{"compound": "fluorinated α-Al2O3(0001), with 5.1 terminal F and 5.1 bridging F per nm²", "system": "surface Al atom (bonded to 5 O and F; 3.2 Å below the surface's top heavy atom; one of 14 alike)", "method": "r²SCAN+rVV10", "min. Al-O bond distance [Å]": 1.77, "length of the longest aluminum–oxygen bond [Å]": 1.97, "d(Al–F) [Å]": 1.89}